Calculations on aqueous-phase [CrO₂(C₃H₃O₄)(OH)(H₂O)] (trigonal bipyramidal, singlet, ligand bound by 1 carboxyl O, protonated at carboxyl O; ligand, in any protonation state: malonate) with B3LYP-D4/C-PCM with 12 explicit outer waters (remark: a species may have a lower form) yield a mean bond length from Cr to the ligand's carboxyl O of 1.971 Å, a mean bond length from Cr to oxo of 1.568 Å, a mean bond length from Cr to hydroxide of 1.789 Å, a mean bond length from Cr to water of 1.989 Å, a number of hydrogen bonds donated to the outer waters of 4 and a number of hydrogen bonds accepted from the outer waters of 4.